fluorinated m-HfO₂(001) with 7.6 bridging F/nm², surface Hf atom (bonded to 4 O and 2 F, and to F of the adsorbate; 1.1 Å below the adsorbate-free surface's top heavy atom; one of 2 alike) beside reacted SiF4 (split into F3Si (on Hf and O) and F (on Hf)), adsorbed at an areal density of 0.95/nm²
functional: PBEsol ΔSCF on r2SCAN+rVV10 geometries
remark: its lab check passed, but had no case like this; one of several forms of this termination; the surface is metastable, as it has a lower form; its calibration, in a metal, may not carry over; other products may be lower; less sure for a transition metal in a compound
Hf 4f7/2 BE (vs. E_vac of the adsorbate-free surface, one-point calibration to experiment): 22.41 eV

pristine β-Si₃N₄(0001), Hf atom (in C11H22HfN3; bonded to 3 N and 5 C, and to N of the surface) of reacted HfCp(NMe2)3 (split into C11H22HfN3 (on N and Si) and H (on N)), adsorbed at an areal density of 0.67/nm²
functional: r2SCAN ΔSCF on r2SCAN+rVV10 geometries
remark: its lab check passed, but had no case like this; the surface is metastable, as it has a lower form; its calibration, in a metal, may not carry over; other products may be lower; less sure for a transition metal in a compound
Hf 4f7/2 BE (vs. E_vac of the adsorbate-free surface, one-point calibration to experiment): 22.14 eV